r2SCAN+rVV10 gives GeH4 adsorbed on fluorinated wurtzite ZnO(10-10), with 11.9 F per nm² (coverage 0.75 per nm², intact) (remark: the surface is metastable, as it has a lower form) a shortest bond from adsorbate H to surface Zn of 2.04 Å and a largest change in germanium-hydrogen bond length on adsorption of 0.035 Å.